BiGaSe (P3m1) by r2SCAN+rVV10 => optical dielectric constant (real part, 633 nm) 6.6, ε″(633 nm) 2.2